Calculated properties

Calculations on the point defect Al_i in 4H-CSi (P6_3mc) (4H, q = +3, n_def = 1×10²⁰ cm⁻³, without phonon-carrier scattering, isotropic average) with r2SCAN + T-matrix and Boltzmann transport (remark: this method missed its lab check on dopants that give free carriers; the defect's scattering is probably a little low) yield a LTC at 300 K with the defect modelled as massless and altering only the interatomic force constants of 293 W/m-K.